According to DFT-PBEsol, trigonal CsGeSbI6 (P312) (P = 3 GPa) has a volume of 39.3 Å³ per atom.